DFT results

According to r2SCAN, with a core hole, Li4B3C5 (Pmm2, no. 25) (element: C) has a mean C 1s core-level binding energy from core-hole calculations of 283.75 eV and a largest C 1s core-level shift between any two sites of 2.13 eV.